crystal; space group; functional; density ρ [g/cm^3]; formation energy ΔEcp relative to the most competing phases [meV/atom]; cohesive energy per atom [eV atom⁻¹]; experiment
aluminum selenide (Al2Se3); No. 9; r²SCAN+rVV10; 3.90; -48; 4.11; "density 3.91 g/cm³ (monoclinic); Al2Se3 (phase not stated): cohesive energy 3.93 eV per atom (heats of formation)"